Q: What does r²SCAN+rVV10 give for C₁₃H₈AgF₃N₂O₃S₂ (P1̄, #2)?
A: The electrons per atom (filled shells, F 2p) is 5.1 and the band centre from the valence band top (filled shells, F 2p) is -6.67 eV.

Task: estimate the DFT (r2SCAN) result for Sc₂Mn₅AlB₂ (P4/mbm, #127).
Answer: site moments (Sc) -0.35 μB, site moments (Al) -0.11 μB and site moments (B) -0.25 μB

Task: estimate the DFT (r2SCAN) result for CaPd12B4 (Im-3).
Answer: mean Bader charge (Ca) 1.35 e, mean Bader charge (Pd) -0.18 e and mean Bader charge (B) 0.21 e

Q: What does hybrid DFT (HSE06) give for Co₄AsP₃ (Pm, #6)?
A: The computed band gap is 0.00 eV.

Task: estimate the r²SCAN+rVV10 result for Na₂HgPtI₆ (P1, #1).
Answer: volume 36.1 Å³/atom

Task: estimate the DFT (r2SCAN) result for Sr₃NiSn₃ (C2/m, #12).
Answer: electrons per atom (filled shells, Ni 3d) 9.0, band centre from the Fermi level (filled shells, Ni 3d) -1.42 eV, electrons per atom (filled shells, Sn 5s) 1.6, band centre from the Fermi level (filled shells, Sn 5s) -7.20 eV, electrons per atom (filled shells, Sn 5p) 3.5 and band centre from the Fermi level (filled shells, Sn 5p) -1.90 eV

Q: What does r²SCAN+rVV10 give for FrNaAg₂Po₂ (P3̄m1, #164)?
A: The energy of formation is -0.54 eV/atom.

Task: estimate the r²SCAN+U shifted to the HSE06 gap result for Fe3TiSn2(PO4)6 (R3).
Answer: refractive index at long wavelengths 1.94, electronic permittivity 3.75, refractive index at 589 nm 2.01, birefringence at long wavelengths 0.105, birefringence at 589 nm 0.062 and onset of direct absorption at 1 per μm 1.31 eV

Task: estimate the hybrid DFT (HSE06) result for CuMn₃(PO₄)₄ (Pm, #6).
Answer: sizes of the largest moments within atomic spheres (Mn) 3.27 μB and sizes of the largest moments within atomic spheres (Cu) 0.90 μB

Q: What does DFT (r2SCAN) give for CaGa₄ (C2/m, #12)?
A: The energy of formation is -0.42 eV/atom.

Task: estimate the r²SCAN+U shifted to the HSE06 gap result for Fe₁₁Ti₅O₂₄ (P1, #1).
Answer: refractive index at long wavelengths 2.44, electronic permittivity 5.94, refractive index at 589 nm 2.22, birefringence at long wavelengths 0.201, birefringence at 589 nm 0.564 and onset of direct absorption at 1 per μm 1.57 eV

Task: estimate the DFT (r2SCAN) result for Pt₅Cu₂Si (Pbam, #55).
Answer: unscreened plasma energy of free electrons 4.06 eV, least unscreened plasma energy over polarisations 3.67 eV, lowest plasmon 18.77 eV, plasmonic quality −ε1/ε2 at 633 nm 0.37, sunlight absorbed by an opaque piece 35 % and daylight through a 10 nm film 24 %